compound	system	functional	remark	shortest interfacial Cl-Zr bond, adsorbate Cl to substrate Zr [angstrom]	shortest interfacial H-Zr bond, adsorbate H to substrate Zr [angstrom]	shortest interfacial Si-O bond, adsorbate Si to substrate O [angstrom]	largest Si-H bond length change upon adsorption [angstrom]	largest Si-Cl bond length change upon adsorption [angstrom]
adsorption structure of SiH2Cl2 on bare, non-hydroxylated m-ZrO2(-111)	coverage 0.75 per nm², intact	r²SCAN+rVV10	at best metastable, as a reacted form is lower in r2SCAN+rVV10	2.86	2.07	1.64	0.174	0.161